According to r2SCAN+rVV10, a lone Ga ad-atom directly on GaAs(110), with no layer in between has a distance to the nearest Ga atom (at the easiest hop's saddle) of 2.69 Å, a height above the clean surface's outermost atom (at the easiest hop's saddle) of 1.27 Å, a Bader charge (at the easiest hop's saddle) of 0.33 e and a magnitude of its Hirshfeld spin moment (at the easiest hop's saddle) of 0.40 μB. At the HSE06 ΔSCF on r2SCAN geometries level, an O atom (neighbours Zn at 1.92 Å (which has 4 O), In at 2.05 Å (5 O), In at 2.12 Å (5 O); 2.47 Å from the defect) at an O vacancy (charge +2; the missing O was bonded to 3 In; nearest metals In at 2.2 Å, In at 2.4 Å, In at 2.7 Å, Zn at 2.9 Å and In at 3.4 Å) in In-Zn-O in the amorphous phase (In:Zn at. ratio 5:1) (remark: not checked against measurements; a learned potential made the glass; without the cell's charged background, about 0.2 eV higher per unit of positive charge) shows a core-level O 1s binding-energy shift (relative to its element's mean in the defect-free film) of 0.36 eV.